At the r2SCAN level, ordered Zr1.5Ti0.5Sb (No. 71) shows a net spin moment of 0.00 Bohr magnetons per atom.
At the r2SCAN level, Ca2CrN3 (C2/c) shows a net spin moment of 0.00 Bohr magnetons per atom.